First-principles data

## Cu3 Ni2 (space group C2/m), +1.5% biaxial strain parallel to (100)
PET-MAD-S 1.6 (machine-learned potential) results
energy relative to the unstrained structure: 4.145 meV per atom
average of the two in-plane principal stresses (tension taken as positive): 3.985 GPa